compound & system & theory & remark & result \\
\hline
a-Si3N4 slab terminated by NH2 (4.3 nm⁻²) and NH (4.3 nm⁻²) & reaction RuO4 → RuO4* (in which the surface's Si-N bond parts) at a full inhibitor layer of 1,2,4-triazole (bound by triazole + NH2* → C2H2N3* + NH3; 3.4 per nm²), 1.16 nm² slab cell, gas phase at 10 Pa & transition-state theory on rev-vdW-DF2//r2SCAN+rVV10 & not checked against measurements; a structure isn't fully relaxed; from a constrained structure, not a true saddle; its edge-sharing tetrahedra may be unusually reactive; one patch of a glass that a learned potential made; the slab has a lower form; with estimated vibrations & log10 k_fwd (k_fwd in s⁻¹, adsorbed reactant) at 250 °C -20.2 \\
dried a-SiO2 substrate with strained Si exposed at the surface and free OH at 1.4 groups/nm² & reaction [C6H6N]* + Ru(tmm)(CO)3 → [C6H6N]Ru(tmm)(CO)2* + CO (Ru(tmm)(CO)3 = tricarbonyl(trimethylenemethane)ruthenium) at a full inhibitor layer of aniline (bound by aniline → C6H6N* + H*; 1.4 per nm²), less one molecule per cell,, 1.45 nm² slab cell, gas phase at 10 Pa & transition-state theory on optB88-vdW//r2SCAN+rVV10 & not checked against measurements; an unconfirmed saddle; one patch of a glass that a learned potential made; the slab has a lower form; with estimated vibrations & log10 k_fwd (k_fwd in s⁻¹, adsorbed reactant) at 250 °C -6.8 \\
amorphous HfO2 surface with an OH density of 6.7 nm⁻² & reaction HfCp2Cl2 → HfC10H10Cl* + Cl* (HfCp2Cl2 = dichlorobis(cyclopentadienyl)hafnium), 1.19 nm² slab cell, gas phase at 10 Pa & transition-state theory on ωB97M-V//r2SCAN+rVV10 & r2SCAN+rVV10 missed its lab check on sticking probabilities; one patch of a glass that a learned potential made; the saddle covers only part of the step; with estimated vibrations & log10 k_fwd (k_fwd in s⁻¹, adsorbed reactant) at 250 °C -0.2 \\
amorphous Al2O3 surface with an OH density of 7.2 nm⁻² & reaction MoCl5 → MoCl4* + Cl* at a full inhibitor layer of pivalic acid (bound by tBuCOOH + OH* → C5H9O2* + H2O; 3.6 per nm²), 1.11 nm² slab cell, gas phase at 10 Pa & transition-state theory on rev-vdW-DF2//r2SCAN+rVV10 & not checked against measurements; from a constrained structure, not a true saddle; one patch of a glass that a learned potential made; the slab has a lower form; with estimated vibrations & log10 k_fwd (k_fwd in s⁻¹, adsorbed reactant) at 400 °C -17.5 \\